First-principles data

[DFT (PBE)] Cd₂Bi₂O₇ [C2/m]: mean distance d_avg of the 4 nearest atoms from the Bi site = 2.049 angstrom
[DFT (PBEsol)] AuBiTe₂O₈ [P2]: mean distance d_avg of the 4 nearest atoms from the Bi site = 2.254 angstrom
[PBE+D3(BJ)] BiNbP₂I₂ [P2/m]: mean distance d_avg of the 4 nearest atoms from the Bi site = 2.749 angstrom
[PBE+D3(BJ)] BiTeI [P2₁/c]: mean distance d_avg of the 4 nearest atoms from the Bi site = 3.091 angstrom
[DFT (PBEsol)] Sc₂GaBiO₆ [Cm]: mean distance d_avg of the 4 nearest atoms from the Bi site = 2.287 angstrom